Computed values

| Crystal | Symmetry | System | experimental value | Method | Remark | γ_surf [J m-2] |
|---|---|---|---|---|---|---|
| cobalt nickel silicide CoNiSi2 | Pmm2, no. 25 | (110) face, 8.7 Å thick film | - | DFT (PBE) | - | 1.24 |
| Pd-Au-Sn compound PdAuSn8 | C222, no. 21 | (010) face, 5.9 Å thick film | - | DFT (PBE) | - | 0.26 |
| MnCoF4 | Cmmm | (100) surface, 6.7 Å film | - | r2SCAN meta-GGA | not the ground state; doubtful: it includes the strain energy of another functional's geometry | 0.64 |
| L10 PdPt | P4/mmm, no. 123 | (101) face, 11.4 Å thick film | - | r2SCAN+rVV10 | doubtful: it includes the strain energy of another functional's geometry | 1.99 |
| zinc-blende InP | F-43m, no. 216 | (110) face, 16.9 Å thick film | surface energy = 0.86 J/m² ((110) face, fracture surface energy) | r2SCAN meta-GGA | - | 0.72 |
| L12 Fe3Ga | Pm-3m, no. 221 | (111) face, 8.4 Å thick film | - | r2SCAN meta-GGA | doubtful: it includes the strain energy of another functional's geometry | 2.00 |
| vacancy-ordered double perovskite Cs2WCl6 | Fm-3m | (110) surface, 7.2 Å film | - | PET-OMat-S (machine-learned potential) | - | 0.07 |
| calcium nitride Ca2N | R-3m, no. 166 | (11-20) face, 8.9 Å thick film | - | MACE-MPA-0 (machine-learned potential) | - | 0.82 |